At the HSE06 level, PtS (platinum monosulfide) in No. 216 (remark: doubtful: it includes the strain energy of another functional's geometry) shows an energy difference ΔE with respect to the P42/mmc phase of 701.1 meV/atom.

At the r²SCAN+rVV10 level, L10 FeNi in No. 123 (remark: doubtful: it includes the strain energy of another functional's geometry) shows an energy difference ΔE with respect to the P42/mmc phase of -19.34 meV/atom.

At the TPSS level, Ti2VAu in P4/mmm (remark: doubtful: it includes the strain energy of another functional's geometry) shows an energy difference ΔE with respect to the P42/mmc phase of 10.35 meV/atom.